Simulation summary

PBEsol gives PdHf2 (I4/mcm) a DOS within ~0.2 eV of E_F of 1.109 states/eV per atom, a Drude plasma energy ħω_p averaged over directions of 2.123 eV, an ω_p (basal plane) of 1.775 eV, a c-axis Drude plasma frequency of 2.686 eV, a ρ × λ (directional average) of 27.07 10⁻¹⁶ Ω m² and a resistivity–mean free path product in the basal plane of 34.87 10⁻¹⁶ Ω m².
LDA predicts that Al3NiRu2 (P4/mmm) (lattice fixed to that of Ru2RhAl3) has a DOS within ~0.2 eV of E_F of 0.571 states/eV per atom.
BEEF-vdW predicts that Nb2Ti (Cmmm) has a DOS within ~0.2 eV of E_F of 1.695 states/eV per atom.
OFR2 predicts that SnAgCa2 (P4/mmm) has a DOS within ~0.2 eV of E_F of 0.429 states/eV per atom.
HSE12s gives AlAu5Hf (P4/mmm) (lattice fixed to that of HfPt5Al) a DOS within ~0.2 eV of E_F of 0.467 states/eV per atom.
r²SCAN+SOC predicts that W6AlSi (Pm-3) has a DOS within ~0.2 eV of E_F of 0.434 states/eV per atom.
SCAN+rVV10 gives Ti3C (Immm) a DOS within ~0.2 eV of E_F of 0.872 states/eV per atom and an average band velocity magnitude at E_F of 2.477 10⁵ m/s.
PBEsol gives zinc-blende BiIn a DOS within ~0.2 eV of E_F of 0.104 states/eV per atom, a Voigt–Reuss–Hill shear modulus of 13.98 GPa, an E_Hill of 37.10 GPa, an isotropic Poisson ratio (VRH) of 0.327, a longitudinal sound speed in the polycrystalline material of 2.770 km/s and a transverse elastic wave velocity in the polycrystal of 1.406 km/s.
rMS-RPBEl predicts that YAgMgCa (F-43m) (uniaxial strain ∥ [110]: +2.4%) has a DOS within ~0.2 eV of E_F of 0.799 states/eV per atom, an average band velocity magnitude at E_F of 4.295 10⁵ m/s, an E(ε) − E(0) of 2.548 meV atom⁻¹ and a uniaxial normal stress (compression negative) of 1.305 GPa.
LAK gives Rh3RuMo2Si2 (I4mm) a DOS within ~0.2 eV of E_F of 0.443 states/eV per atom.
LDA (VWN) gives Zn4BaSi3 (P4/mmm) a DOS within ~0.2 eV of E_F of 0.235 states/eV per atom.
r²SCAN+SOC gives Y4Ge2N (I4/mmm) a DOS within ~0.2 eV of E_F of 0.697 states/eV per atom.
r2SCAN gives AlPd2Nb (P4/mmm) a DOS within ~0.2 eV of E_F of 0.570 states/eV per atom and an average band velocity magnitude at E_F of 4.896 10⁵ m/s.
HISS gives BaCuGaSn2 (I4mm) (on the lattice of BaPtGaSn2) a DOS within ~0.2 eV of E_F of 0.289 states/eV per atom.
r2SCAN gives BiCd6Ba2Sb (Amm2) a DOS within ~0.2 eV of E_F of 0.204 states/eV per atom.
LDA predicts that WYO4 (Cmmm) has a DOS within ~0.2 eV of E_F of 0.444 states/eV per atom.
HSE12s predicts that NbMo2C (Cmcm) has a DOS within ~0.2 eV of E_F of 0.476 states/eV per atom.
LDA predicts that Re2N (P6_3/mmc) has a DOS within ~0.2 eV of E_F of 0.367 states/eV per atom.
vdW-DF3-opt1 gives AgH (P63/mmc) a DOS within ~0.2 eV of E_F of 0.150 states/eV per atom and an average band velocity magnitude at E_F of 3.260 10⁵ m/s.
HSE03 gives Zn5Pd (P-62m) a DOS within ~0.2 eV of E_F of 0.233 states/eV per atom.
PBEsol predicts that SnAu4Pd (C2/m) ((010) plane strained biaxially by +1.5%) has a DOS within ~0.2 eV of E_F of 0.354 states/eV per atom, an E(ε) − E(0) of 2.170 meV atom⁻¹ and an avg. in-plane stress (+ = tension) of 1.205 GPa.
r²SCAN+rVV10 predicts that ZnAgPd2 (P4/mmm) has a DOS within ~0.2 eV of E_F of 0.230 states/eV per atom and an average band velocity magnitude at E_F of 9.832 10⁵ m/s.
MS-B86bl gives Ru3Nb2La (P4/mmm) ((100) plane strained biaxially by +2.4%) a DOS within ~0.2 eV of E_F of 0.669 states/eV per atom.
HSE06 gives Sc2Rh6B (Fm-3m) (on the lattice of Ti2Rh6B) a DOS within ~0.2 eV of E_F of 0.425 states/eV per atom.